Simulation summary

Formula & Space group & Method & Volume [Å^3/atom] \\
\hline
Fe5B2 & C2/c & PBE & 9.6 \\
Co$_4$MnPr & Cmmm & r2SCAN & 15.3 \\